DFT results

CsKLi2ZrSe4 [P2]
functional: AM05
remark: doubtful: it includes the strain energy of another functional's geometry
Cs2Li2ZrSe4–K2Li2ZrSe4 mixing energy (C222 endmembers as reference): 1.374 meV atom⁻¹